## In5P2AsSb2 (Cm), (010) surface, 8.7 Å film
DFT-PBEsol results
IP: 4.89 eV

## FeNbO4 (Cmmm), F substituting for O (next to 1 Fe and 2 Nb), 1 in 24
PBEsol+U results
calculated widest gap in the density of states around E_F: 0.982 eV
calculated HOMO-LUMO energy gap ΔE_HL: 0.000 eV
experiment: undoped FeNbO4 (phase not stated): band gap 2.05 eV (indirect, photoelectrolysis quantum efficiency)

## Cd2HgZn2S5 (R3m, #160), Ga incorporated on the Zn sublattice (GaZn) (site 2 of 2), 1 out of 8
MACE-MPA-0 (machine-learned potential) results
ΔE_sub: 0.55 eV

## Sr2MnO4 (I4/mmm, #139), neutral Mn-on-Sr antisite (MnSr), 28-site supercell
HSE03 results
remark: doubtful
calculated widest gap in the density of states around E_F: 1.093 eV

## PdNi5Al6 (C2/m, #12), (001)-oriented surface, film thickness 6.1 Å
DFT-PBEsol results
vacuum work function: 4.78 eV

## Cs4NaAgTa2S8 (F222, #22)
DFT-PBEsol results
mean bond length at the Na site for 4-fold coordination: 2.643 Å

## fcc cobalt metal, (001)-oriented surface, film thickness 7.0 Å
PW91 results
DOS near E_F (about ±0.2 eV): 1.214 states/eV per atom
spin polarization near E_F: -74.65 %
max. atomic spin moment m_s: 1.840 μ_B

## GaAl4As5 (Imm2, #44)
MACE-MPA-0 (machine-learned potential) results
cell volume per atom: 23.4 Å^3/atom

## trititanium pentaoxide (Ti3O5) (Cmcm, #63), (001)-oriented surface, film thickness 5.0 Å
DFT-r2SCAN results
max. atomic spin moment m_s: 0.010 μ_B

## YSc2Al2N5 (C2/m, #12)
PET-MAD-S 1.6+D3(BJ) (machine-learned potential) results
cell volume per atom: 10.7 Å^3/atom

## Zr3Ti2Si3 (P63/mcm, #193), W incorporated on the Zr sublattice (WZr), 1 out of 12
BLYP results
DOS near E_F (about ±0.4 eV): 0.658 states/eV per atom

## MoSi2C3 (Imm2, #44), (010)-oriented surface, film thickness 19.3 Å
DFT-PBE results
γ_surf: 1.49 J/m^2

## cesium lead tribromide (CsPbBr3) (I4/mcm, #140), (100)-oriented surface, film thickness 7.9 Å
DFT-PBE results
remark: doubtful: it includes the strain energy of another functional's geometry
γ_surf: 0.11 J/m^2

## Mg3ZnSn2Si2N8 (C2)
HSE06@PBE results
calculated E_g: 3.03 eV

## MoSeTe (P-3m1, #164), neutral Te-on-Se antisite (TeSe), +1.2% biaxial epitaxial strain on (0001) (ordered-phase indexing), 24-atom simulation cell, elemental phases as reference
DFT-r2SCAN results
remark: doubtful: it includes the strain energy of another functional's geometry
E_f: 0.62 eV

## L12 LuGa3
DFT-PBE results
DOS near E_F (about ±0.2 eV): 0.384 states/eV per atom

## Zn2SnGeO6 (C2/m)
DFT (LDA) results
hole effective mass (harmonic mean over directions): 3.511 m₀
alloy formation enthalpy from the C2/m parent compounds ZnSnO3 and ZnGeO3: 2.123 meV per atom

## LuGe2NbO8 (I-4m2, #119)
DFT-r2SCAN results
bulk modulus K: 206 GPa

## InCu2Sb (P-6m2), (11-20) surface, 10.5 Å film
DFT-PBE results
vacuum work function: 4.43 eV

## B2 ZrRu, Cu incorporated on the Ru sublattice (CuRu), 1 out of 16
DFT-PBEsol results
unit cell dimension a: 3.233 Å
average distance from the dopant site to its 8 nearest neighbors: 2.798 Å
ΔV_atom/V_atom: 0.106 %

## In2GaP2As (Imm2), (010) surface, 6.1 Å film
DFT-PBEsol results
calculated E_g: 0.39 eV

## BeGa2O4 (P21/m, #11)
DFT-PBE results
cell volume per atom: 11.6 Å^3/atom

## SnGe2SiO8 (Pm, #6)
DFT-PBE results
hole effective mass (harmonic mean over directions): 1.428 m₀

## potassium metazirconate (K2ZrO3) (Pnma, #62)
HSE06@PBE results
calculated widest gap in the density of states around E_F: 5.344 eV
calculated HOMO-LUMO energy gap ΔE_HL: 5.344 eV

## Cs4GaB3Se12 (P1, #1)
DFT-PBE results
cell volume per atom: 31.9 Å^3/atom

## HfZrTi2N2 (Cmmm, #65), neutral interstitial Ti (Ti(i)), 24-site supercell
DFT-PBEsol results
DOS near E_F (about ±0.4 eV): 0.590 states/eV per atom

## zinc(II) oxide (ZnO) (P42/mnm, #136), Ag incorporated on the Zn sublattice (AgZn), 1 out of 16
DFT-PBE results
cell spin magnetic moment: 1 μ_B
max. atomic spin moment m_s: 0.298 μ_B

## NbC (P63/mmc), (0001) surface, 8.9 Å film
MACE-MPA-0 (machine-learned potential) results
γ_surf: 2.03 J/m^2
experiment: NbC (Fm-3m): mean surface energy 2.35 J/m²

## GeSi2 (P3m1), (11-20) surface, 7.8 Å film, hydrogen-capped
rSCAN results
IP: 4.84 eV

## PtSSe (P21/m), sheet, 1 layer
DFT (LDA) results
calculated E_g: 1.41 eV

## In7Bi (P-6m2, #187), neutral In vacancy defect (VIn) (site 1 of 3), In-rich limit, 24-atom supercell
PBE+D3(BJ) results
remark: doubtful: it includes the strain energy of another functional's geometry
E_f: 0.40 eV

## rhombohedral bismuth triselenide (R-3m, #166)
DFT-HSE06 results
calculated E_g: 0.59 eV
experiment: band gap 0.28 eV (tetradymite type)